First-principles data

[r²SCAN] underdense amorphous InGaZnO4 of density 5.24 g/cm³, O atom (neighbours Ga at 1.81 Å (which has 3 O), Zn at 1.97 Å (4 O), Zn at 1.99 Å (4 O); 2.62 Å from the defect) at an O vacancy (charge +1; the missing O was bonded to 2 Ga and 1 Zn; nearest metals Ga at 1.8 Å, Ga at 1.8 Å, Zn at 2.2 Å, Ga at 3.2 Å and In at 3.4 Å) (remark: a learned potential made the glass; this form is never the stable one in HSE06): net s spin on the atom (in its PAW sphere) = 0.007 electrons, net p spin on the atom (in its PAW sphere) = 0.064 electrons